cleavage of NbI5* into NbI4* + I* on a NbSi2(10-12) slab terminated by Si and pre-covered by 6.5 CH3 per nm² (supercell area of 1.53 nm²) was studied in rev-vdW-DF2 (remark: the barrier may be far too high, as the path may not begin at the reactant's lowest pose; the surface itself rearranges; the layer rearranges into a higher form than its reference, and a lower one may exist; may include a further rebuilding of the surface), where its d(Nb–I) at the transition state for the bond being cleaved equals 3.41 angstrom, its absolute value of the transition-state imaginary frequency, frozen slab equals 30 1/cm, its Bader charge on the adsorbate in the transition state (net) equals -0.81 e and its zero-point energy correction to the forward activation energy equals 0.00 eV. The reaction C=C + HCl → C(Cl)-CH of one molecule with one C=C bond in amorphous C96H54 (a-C:H, [H] = 36 at.%) (at one 1.32 Å bond picked as typical, with the attacked C bonded to 3 C, and the double bond's other C to 1 H and 2 C at angles of 117° and 122° to the bond) was studied in r²SCAN+rVV10 (remark: the glass is a bond-switching model), where its zero-point contribution to the precursor-state energy (referenced to the gas-phase molecule and pristine glass) equals 0.07 eV and its ΔE_ZPE for the reaction (starting from the free gas and the empty glass) equals 0.20 eV. Within LAK with a full core hole on r²SCAN geometries, an O atom (neighbours Zn at 1.94 Å (which has 5 O), In at 2.09 Å (5 O), In at 2.19 Å (6 O), In at 2.19 Å (6 O)) in amorphous In-Zn oxide (In:Zn = 1:1) (defect-free, quenched sample 3, 1 eV broadening, energy scale calibrated to ZnO's measured peak) (remark: such values missed their lab check; a learned potential made the glass) is found to have an onset energy of the oxygen K-edge NEXAFS spectrum at the 0.25 Mb level of 532.30 eV, a center of gravity of the O K-edge absorption from 528 to 548 eV of 538.17 eV, an energy of the 1st of 2 peaks in the oxygen K-edge X-ray absorption spectrum of 534.5 eV and an E_peak (O K-edge XAS, 2nd of 2 peaks) of 537.3 eV. A bismuth atom occupying a sulfur lattice site (Bi(S)) in Ge4Se3S (space group P-1) (atomically ordered alloy, growth limit most favourable to defect formation, bismuth and sulfur chemical potentials of -0.37 and -0.6 eV, respectively, measured from the elements) was studied in r²SCAN+rVV10 with HSE06 band edges (remark: not checked against measurements), where its E_form at the VBM (q = +1) equals 1.67 eV, its E_form at the VBM (q = 0) equals 1.98 eV, its E_form at the VBM (q = -1) equals 2.29 eV and its defect formation energy at mid-gap equals 1.56 eV.